Simulation summary

crystal; case; theory; remark; result
a-SiO2 slab with 4.1 surface OH per nm²; reaction O-H* + Mn(iPr-amd)2 → O-Mn(iPr-amd)* + HiPr-amd (Mn(iPr-amd)2 = bis(N,N'-diisopropylacetamidinato)manganese), cell footprint 1.45 nm², gas pressure set to 10 Pa; transition-state theory on HSE06-D3(BJ)//r2SCAN+rVV10; "r2SCAN+rVV10 missed its lab check on sticking probabilities; an upper limit; no saddle was found; one patch of a glass that a learned potential made; the slab has a lower form"; log10 of the reactive sticking coefficient at 250 °C 0.0
clean (100) facet of Cu; "reaction [C4H9S]* + Ru(EtCp)2 → EtCp* + [C4H9S]Ru(EtCp) (Ru(EtCp)2 = bis(ethylcyclopentadienyl)ruthenium) at a full inhibitor layer of butanethiol (bound by BuSH → C4H9S* + ½ H2; 5.9 per nm²), less one molecule per cell,, 1.01 nm² supercell"; optB88-vdW//r2SCAN+rVV10; "not checked against measurements; a higher saddle may lie on the way; an inhibitor lifts off the surface, over an unknown barrier; from a constrained structure, not a true saddle; includes a rearrangement of the surface; the reference layer relaxed to a lower form; the top may be a constrained point on the way into the layer"; apparent activation energy relative to the separated reactants 2.31 eV
amorphous HfO2 with 6.7 OH per nm²; reaction GeCl4 → GeCl3* + Cl*, 1.19 nm² cell; r2SCAN+rVV10; "this method missed its lab check on barriers; a higher saddle may lie on the way; a lower path may exist; one patch of a glass that a learned potential made"; "activation energy from the adsorbed state 0.58 eV; apparent activation energy relative to the separated reactants -0.79 eV"
clean (0001) facet of Ru; "tricarbonyl(trimethylenemethane)ruthenium adsorbed on a full inhibitor layer of benzenethiol (bound by PhSH → C6H5S* + ½ H2; 1.9 per nm²), 1.57 nm² supercell"; r2SCAN+rVV10; not checked against measurements; molecular adsorption energy (negative if bound) -0.63 eV